First-principles data

formula	space group	case	method	remark	result
diamond cubic silicon	Fd3̄m	N interstitial (Nᵢ), charge 0, spin 1/2, about Cs symmetry, nucleus: Si with 1 N at 1.73 Å and 3 Si at 2.29 to 2.65 Å, with the most spin	r2SCAN on HSE06 geometries	-	∫(ρ↑ − ρ↓) dV over the atom's Voronoi cell 0.409 electrons
monoclinic hafnium oxide	P2₁/c	Al-F pair (Al_Hf–Fᵢ), charge -1, spin 1/2, about C1 symmetry, nucleus: Hf with 7 O at 2.08 to 2.28 Å and 1 F at 2.12 Å, 2.19 Å from the atom with the most spin	r2SCAN on HSE06 geometries	this charge is never the stable one	∫(ρ↑ − ρ↓) dV over the atom's Voronoi cell -0.012 electrons
disilicon dinitride oxide	Cmc2₁	Cu-on-Si substitution (CuSi), charge -2, spin 1/2, about C1 symmetry, nucleus: Si with 1 O at 1.57 Å and 3 N at 1.74 to 1.75 Å, 3.02 Å from the atom with the most spin	DFT-HSE06	-	∫(ρ↑ − ρ↓) dV over the atom's Voronoi cell 0.004 electrons; s-orbital spin population in the atom's PAW sphere 0.001 electrons; integrated p spin density inside the atomic PAW sphere 0.002 electrons; d-projected spin magnetization within the atom's PAW sphere 0.002 electrons
alpha-quartz SiO2	P3221	As on Si's site next to a vacancy of O, charge 0, spin 1/2, about C1 symmetry, nucleus: Si with 3 O at 1.62 to 1.63 Å, with the most spin	r2SCAN on HSE06 geometries	-	∫(ρ↑ − ρ↓) dV over the atom's Voronoi cell 0.518 electrons
beta-silicon nitride	P6₃/m	Ti-on-Si substitution (TiSi), charge -1, spin 1/2, about Cs symmetry, nucleus: Si with 4 N at 1.68 to 1.76 Å, 3.0 Å from the atom with the most spin, mean of 2 alike	PBEsol on HSE06 geometries	-	∫(ρ↑ − ρ↓) dV over the atom's Voronoi cell 0.025 electrons
3C-silicon carbide	-	O-vacancy pair (OC–VC), 3C polytype, charge +1, spin 1/2, about Cs symmetry, nucleus: Si with 3 C at 1.87 to 1.91 Å and 1 Si at 2.63 Å, with the most spin, mean of 2 alike	DD-PBE0 on HSE06 geometries	-	∫(ρ↑ − ρ↓) dV over the atom's Voronoi cell 0.218 electrons
carbon	Fd3̄m	substitutional F (FC), charge +2, spin 1/2, about C3v symmetry, nucleus: C with 4 C at 1.53 to 1.57 Å, 2.31 Å from the atom with the most spin, mean of 6 alike	r2SCAN on HSE06 geometries	-	∫(ρ↑ − ρ↓) dV over the atom's Voronoi cell 0.010 electrons
α-Al2O3	R-3c	interstitial H next to interstitial O, charge 0, spin 1/2, about C1 symmetry, nucleus: Al with 6 O at 1.84 to 2.06 Å, 1.89 Å from the atom with the most spin	PBEsol on HSE06 geometries	this charge is never the stable one	∫(ρ↑ − ρ↓) dV over the atom's Voronoi cell -0.004 electrons